Computed values

1. clean (0001) facet of Ru, reaction Ru(cymene)(chd) → Ru(cymene)* + chd* (Ru(cymene)(chd) = (1,3-cyclohexadiene)(p-cymene)ruthenium) at a full inhibitor layer of acetic acid (bound by AcOH → C2H3O2* + ½ H2; 7.6 per nm²), 1.57 nm² surface unit cell, gas-phase pressure of 10 Pa: transition-state theory on r2SCAN+rVV10 (remark: not checked against measurements; a surface atom is drawn up, over an unknown barrier; from a constrained structure, not a true saddle; the inhibitors move aside, over an unknown barrier; with estimated vibrations) log10 of the prefactor of the reaction from the adsorbed state in s⁻¹ (250 °C) 12.3, log10 of the rate constant of the reaction from the adsorbed state in s⁻¹ (250 °C) -54.4
2. hydrogen loss from adsorbed SiHF (SiHF* → SiF* + H*) on the Mo/Si-terminated (110) slab of tetragonal MoSi2: RPBE//rev-vdW-DF2 activation barrier from the adsorbed reactant 0.62 eV
3. gas-phase reaction MeCpH → cyclo[C(CH2)CH2CHCHCH] + H, MeCpH: 1-methylcyclopentadiene: a collision-limit estimate on ωB97M(2)//PBE0-D3(BJ) with Lindemann falloff (remark: not checked against measurements) log10 of an upper bound on the rate constant in s⁻¹ (300 °C, in 100 Pa of N2) -15.0
4. clean amorphous HfO2 surface, etch step (*Br)2(*O)2HfBr2 → the surface without it + HfBr4(g) (HfBr4 leaving; once the site has reacted with 4 HBr), surface area of 1.19 nm² per cell: HSE06-D3(BJ)//r2SCAN+rVV10 (remark: not checked against measurements; it's only for a move to another site; one patch of a glass that a learned potential made) reaction energy (to the adsorbed products, before desorption) 0.49 eV